r2SCAN run on PbTiGeO₅ (space group C2/c) finished: density = 6.50 g/cm³, energy above competing phases = 5 meV/atom, cohesive energy = 5.47 eV/atom
r2SCAN+rVV10 run on CsTlCl2 (space group Fm-3m) finished: density = 5.52 g/cm³, energy above competing phases = 27 meV/atom, cohesive energy = 3.19 eV/atom